DFT results

* monoclinic Hf₃ZrCo₄Zn₄ in Cm: vdW-DF2 density of states within about 0.4 eV of the Fermi level 0.587 states/eV per atom
* Sc2FeAl4Ge2 in I4/mmm, (100) surface, 8.0 Å film: r²SCAN (remark: doubtful) density of states within about 0.2 eV of the Fermi level 0.463 states/eV per atom, spin polarisation near the Fermi level -14.28 %, largest spin moment on one atom 2.446 μB
* triclinic La₃SbO₃ in P1̄, substitutional silicon impurity at the antimony site (Si_Sb), 1 out of 4: HSE (remark: doubtful: it includes the strain energy of another functional's geometry) substitution energy 2.20 eV
* orthorhombic Mg₂LaCd₃ in Amm2: GGA-PBEsol volume 23.8 Å³/atom